DFT results

Formula, Case, Theory, Remark, "Lowest principal value of the elastic dipole tensor for q = -1, EF = E_VBM (positive = expansive) [eV]", "Middle of the three eigenvalues of the elastic dipole P, charge state q = -1, Fermi level pinned at the VBM, P > 0 for expansion [eV]", "Elastic dipole tensor, max. principal value (q = -1, EF at VBM, > 0 for expansion) [eV]"
baddeleyite-type hafnia, "oxygen vacancy next to substitutional niobium on the hafnium site, minimum-energy configuration at every charge state", HSE, the supercell may bias an open shell's anisotropy; not checked against measurements, -2.4, -1.9, 3.1